Calculations on β-cristobalite O$_{2}$Si (space group I-42d, No. 122) (+4.5% biaxial strain in the (110) plane) with non-SCC DFTB (tight binding) yield a lowest optical phonon at the zone centre (negative if imaginary) of 109.8 cm⁻¹.
With HSE06, we obtain for Al$_{2}$Co$_{3}$W (space group P4/mmm, No. 123) (+1.5% biaxial strain in the (001) plane, other dimensions held) a lowest optical phonon at the zone centre (negative if imaginary) of 116.5 cm⁻¹.
Calculations on GaInSTe (space group Pm, No. 6) (+2% biaxial strain in the (001) plane, other dimensions held) with PBEsol yield a lowest optical phonon at the zone centre (negative if imaginary) of 40.41 cm⁻¹.
With PBEsol, we obtain for AsGa$_{5}$P$_{2}$Sb$_{2}$ (space group I-4m2, No. 119) (on the lattice of In5P2AsSb2) a lowest optical phonon at the zone centre (negative if imaginary) of 48.38 cm⁻¹.
With rev-vdW-DF2, we obtain for SnPtS4 (space group P-3m1) a lowest optical phonon at the zone centre (negative if imaginary) of 30.44 cm⁻¹.
Calculations on NbRh$_{2}$ (space group Fd-3m, No. 227) with PBEsol yield a lowest optical phonon at the zone centre (negative if imaginary) of -121.6 cm⁻¹.
With r²SCAN, we obtain for AsRuTe (space group P2$_{1}$/c, No. 14) (+3.6% shear strain between [100] and [010]) a lowest optical phonon at the zone centre (negative if imaginary) of 100.5 cm⁻¹.
With HSE06, we obtain for Ag$_{3}$CuSe$_{6}$Si$_{2}$ (space group P1, No. 1) (at 1 GPa) a lowest optical phonon at the zone centre (negative if imaginary) of 28.32 cm⁻¹.